Computed values

Task: estimate the r2SCAN ΔSCF on r2SCAN+rVV10 geometries result for an F atom (bonded to B; F-B 1.34 Å) of intact adsorbed BF3 on silanol-terminated SiO₂ (α-cristobalite, (101) face) with 4.9 single ≡Si–OH sites per nm² (coverage 0.61 per nm²) (remark: its lab check passed, but had no case like this).
Answer: binding energy Eb of the fluorine 1s level with respect to the vacuum level of the surface without adsorbates (calibrated to one measured line) 692.20 eV